Calculated properties

When the band of the antisymmetric N-H stretch of NH2 bonded to Si (one mode per cell) at the reacting site after the step Ru(chd)(CO)3 → Ru(chd)(CO)2* + CO (chd = 1,3-cyclohexadiene) on β-Si₃N₄(0001) surface terminated with 6.0 NH₂ and 6.0 NH per nm² (1.5 nm² cell) is calculated with rev-vdW-DF2 (remark: such values missed their lab check in r2SCAN+rVV10; the product may have lower forms), the harmonic wavenumber is 3455 cm-1.

We ran r2SCAN+rVV10 on the band of the rock of CH2 bonded to C and S (mixed with the rock of CH3 bonded to C; one mode per cell) at the reacting site after the step EtSH → SEt* + H* (EtSH dissociates at a bond to H) on bare tungsten (110) substrate (1.1 nm² cell) (remark: such values missed their lab check in r2SCAN+rVV10; the product may have lower forms) and found that its harmonic wavenumber is 763 cm-1 and its harmonic wavenumber with D in place of H is 566 cm-1.

We ran RPBE at r2SCAN's lattice on interstitial O in cubic Y2O3 (Ia-3) (charge +2, C1 symmetry, local vibrational mode: the 2nd highest of 2, an asymmetric O-O-O stretch) (remark: its lab check passed, but had no case like this) and found that its harmonic wavenumber is 603 cm-1.

We ran rev-vdW-DF2 on the band of the bend of SiH bonded to two Si and Sn (the higher in wavenumber of 2 such; one mode per cell) at the reacting site after the step H* + H* → H2(g) (at neighbouring atoms of two dimers in one row (Si-H and Sn-H)) on H:Si(001)-2×1 (2.4 nm² cell) (remark: the product may have lower forms) and found that its harmonic wavenumber is 600 cm-1.

We ran HSE06 at r2SCAN's lattice on Fᵢ-Mg(Si) in 4H-CSi (4H polytype, charge 0, Cs symmetry, local vibrational mode: the highest of 6, mostly of atoms other than the defect's F and Mg) (remark: may lie within the host's longitudinal optical band) and found that its harmonic wavenumber is 983 cm-1.

When the band of the bend of OH bonded to two Al (the 2nd highest in wavenumber of 3 such; one mode per cell) at the reacting site after the step O-H* + O-Hf(OH)3* → (O)2Hf(OH)2* + H2O (earlier: HfCl4 binds at O-H and loses Cl as HCl, then H2O replaces the grafted group's Cl with OH, releasing HCl (three times)) on hydroxylated α-Al2O3(0001), with 15.3 bridging OH per nm² (1.4 nm² cell) is calculated with GGA-PBEsol (remark: such values missed their lab check in r2SCAN+rVV10; the product may have lower forms), the harmonic wavenumber is 912 cm-1.

When the band of the antisymmetric In-C stretch of CH3 bonded to In (one mode per cell) at the reacting site after the step InMe3 → InMe2* + Me* on bare ruthenium (0001) substrate (1.0 nm² cell) is calculated with GGA-PBEsol (remark: such values missed their lab check in r2SCAN+rVV10; the product may have lower forms), the harmonic wavenumber is 460 cm-1.

When the band of the antisymmetric C-H stretch of CH3 bonded to Si (6 modes per cell) at the reacting site before the step SiMe3* → SiMe2* + Me* (earlier: SiMe3(NMe2) dissociates at its bond to NMe2) on bare aluminum (111) substrate (1.1 nm² cell) is calculated with GGA-PBEsol (remark: such values missed their lab check in r2SCAN+rVV10), the harmonic wavenumber (intensity-weighted mean) is 2998 cm-1.

We ran GGA-PBEsol on the band of the C-H stretch of CH3 bonded to two Rh (the higher in wavenumber of 2 such; one mode per cell) at the reacting site after the step AlMe3 → AlMe2* + Me* on bare rhodium (111) substrate (1.0 nm² cell) (remark: such values missed their lab check in r2SCAN+rVV10; the product may have lower forms) and found that its harmonic wavenumber is 2903 cm-1.

When the band of the symmetric C-H stretch of CH2 bonded to C and Zn (one mode per cell) at the reacting site before the step O-H* + O-ZnEt* → (O)2Zn* + C2H6 (earlier: ZnEt2 binds at O-H and loses Et as C2H6) on amorphous InGaZnO₄ slab bearing 6.9 OH per square nanometer of surface (1.2 nm² cell) is calculated with r2SCAN+rVV10 (remark: such values missed their lab check in r2SCAN+rVV10; one small patch, and a learned potential made the glass), the harmonic wavenumber is 3018 cm-1, the anharmonic wavenumber (Morse estimate) is 2886 cm-1 and the harmonic wavenumber with D in place of H is 2193 cm-1.

When the band of the bend of OH bonded to Si (mixed with the Si-O stretch of OH bonded to Si; one mode per cell) at the reacting site after the step O-MoCl3(OH)* + H2O → O-MoCl2(OH)2* + HCl (earlier: MoCl5 binds at O-H and loses Cl as HCl, then H2O replaces the grafted group's Cl with OH, releasing HCl) on hydroxylated α-cristobalite SiO₂(101) (single silanols, 4.9 OH/nm²) (1.6 nm² cell) is calculated with r2SCAN+rVV10 (remark: such values missed their lab check in r2SCAN+rVV10; the product may have lower forms), the harmonic wavenumber is 1010 cm-1.

When O(As)-Mg(Ga) in AsGa (charge -2, Cs symmetry, local vibrational mode: the highest of 3) is calculated with PBEsol at r2SCAN's lattice, the harmonic wavenumber (64-site cell, one k-point) is 489 cm-1.

When N(S)-C(S) in molybdenite (MoS₂) (P6₃/mmc) (2H polytype, at the measured lattice, charge -1, C3v symmetry, local vibrational mode: the highest of 4, 2-fold degenerate) is calculated with HSE06, the harmonic wavenumber is 753 cm-1.

When the band of the wag of CH2 bonded to two C (mixed with the bend of CH bonded to two C and Ru; C-C stretch of CH bonded to two C and Ru; one mode per cell) at the reacting site after the step O-H* + Ru(EtCp)(dmpd) → O-Ru(EtCp)* + Hdmpd (dmpd = 2,4-dimethylpentadienyl) on HfO₂(1̄11) (monoclinic, hydroxylated, terminal OH 2.3/nm², bridging OH 2.3/nm²) (1.3 nm² cell) is calculated with rev-vdW-DF2 (remark: such values missed their lab check in r2SCAN+rVV10; the product may have lower forms), the harmonic wavenumber is 1303 cm-1.

We ran GGA-PBEsol on the band of the umbrella of CH3 bonded to N (mixed with the antisymmetric deformation of CH3 bonded to N; 8 modes per cell) at the reacting site after the step Hf(NMe2)4 → Hf(NMe2)3* + NMe2* on bare p(2x2) Ge(100) slab with buckled Ge–Ge dimers (1.3 nm² cell) (remark: another conformer than in r2SCAN+rVV10; the product may have lower forms) and found that its harmonic wavenumber (intensity-weighted mean) is 1353 cm-1.

When the band of the symmetric C-H stretch of CH3 bonded to N (5 modes per cell) at the reacting site after the step Ti(NMe2)4 → Ti(NMe2)3* + NMe2* on bare Ir(111) (1.0 nm² cell) is calculated with GGA-PBEsol (remark: such values missed their lab check in r2SCAN+rVV10; the product may have lower forms), the harmonic wavenumber (intensity-weighted mean) is 2844 cm-1.

We ran PBEsol at r2SCAN's lattice on In(Ga)-B(Ga) in GaN (charge 0, C1 symmetry, local vibrational mode: the 3rd highest of 7 found about its light atoms) (remark: the defect has a further local mode, which wasn't calculated; may lie within the host's longitudinal optical band) and found that its harmonic wavenumber is 741 cm-1.

We ran RPBE at r2SCAN's lattice on B on Mg's site next to Ti on Mg's site in MgO (Fm-3m) (charge +1, C1 symmetry, local vibrational mode: the 2nd highest of 4) (remark: its lab check passed, but had no case like this) and found that its harmonic wavenumber is 1091 cm-1.

When interstitial H next to interstitial H in ZnTe (F-43m) (charge 0, nearly D2d symmetry, local vibrational mode: the highest of 4, mainly a stretch of H-H) is calculated with RPBE at r2SCAN's lattice, the harmonic wavenumber (64-site cell, one k-point) is 4161 cm-1.

When the band of the C-C stretch of CH bonded to two C and Mo (mixed with the bend of CH bonded to two C and Mo; the highest in wavenumber of 3 such; one mode per cell) at the reacting site after the step C5H5* → C5H4* + H* (earlier: Cp is adsorbed alone) on bare molybdenum (110) substrate (1.1 nm² cell) is calculated with r2SCAN+rVV10 (remark: such values missed their lab check in r2SCAN+rVV10; the product may have lower forms), the harmonic wavenumber is 1362 cm-1 and the harmonic wavenumber with D in place of H is 1293 cm-1.

When the band of the S-H stretch of hydrogen-bonded SH2 bonded to Zn (the lower in wavenumber of 2 such; one mode per cell) at the reacting site after the step S-H* + SiMe3(NMe2) → S-SiMe3* + HNMe2 on zinc-blende ZnS(110) with 1 ML of H₂S (one per surface Zn), one-third dissociated into SH and H (1.2 nm² cell) is calculated with r2SCAN+rVV10 (remark: the product may have lower forms), the harmonic wavenumber is 1839 cm-1 and the harmonic wavenumber with D in place of H is 1323 cm-1.

When Al on Zn's site next to Na on Zn's site in wurtzite ZnO (P63mc) (charge 0, C1 symmetry, local vibrational mode: the 6th highest of 7, in a phonon gap) is calculated with r²SCAN (remark: its lab check passed, but had no case like this), the harmonic wavenumber is 310 cm-1.

When Hᵢ-Nb(Zr) in monoclinic O₂Zr (P2₁/c) (charge +1, C1 symmetry, local vibrational mode: the 2nd highest of 2, a bend or wag of H across its bond to O) is calculated with HSE06 at r2SCAN's lattice, the harmonic wavenumber is 980 cm-1.

When Hᵢ-V(B) in BN (F4̄3m) (charge -2, C3v symmetry, local vibrational mode: the only one, mainly a stretch of N-H) is calculated with RPBE at r2SCAN's lattice, the harmonic wavenumber is 2759 cm-1.